First-principles data

When Sc3AsS2 (P-3m1, no. 164) is calculated with r²SCAN, the S 3p orbital occupancy per atom is 4.8 and the normalized first moment of the occupied S 3p projected density of states about EF is -5.56 eV.

We ran r2SCAN+rVV10 on C6H2KN3O7 (P21/m, no. 11) and found that its K 3p orbital occupancy per atom is 6.0, its barycentre of the filled part of the K 3p band referenced to the valence band edge Ev is -11.42 eV, its C 2p orbital occupancy per atom is 2.4, its barycentre of the filled part of the C 2p band referenced to the valence band edge Ev is -5.20 eV, its O 2p orbital occupancy per atom is 4.4 and its barycentre of the filled part of the O 2p band referenced to the valence band edge Ev is -3.55 eV.

We ran r²SCAN on YNiZn (Pnma, no. 62) and found that its Y 4d orbital occupancy per atom is 2.4, its normalized first moment of the occupied Y 4d projected density of states about EF is -2.21 eV, its Ni 3d orbital occupancy per atom is 9.0, its normalized first moment of the occupied Ni 3d projected density of states about EF is -1.80 eV, its Zn 3d orbital occupancy per atom is 9.9 and its normalized first moment of the occupied Zn 3d projected density of states about EF is -7.23 eV.

When K4PbPu3O12 (R-3, no. 148) is calculated with r2SCAN+U, the K 3p orbital occupancy per atom is 6.0, the barycentre of the filled part of the K 3p band referenced to the valence band edge Ev is -12.36 eV, the Pb 6s orbital occupancy per atom is 1.7, the barycentre of the filled part of the Pb 6s band referenced to the valence band edge Ev is -5.73 eV, the Pb 6p orbital occupancy per atom is 0.8 and the barycentre of the filled part of the Pb 6p band referenced to the valence band edge Ev is -3.98 eV.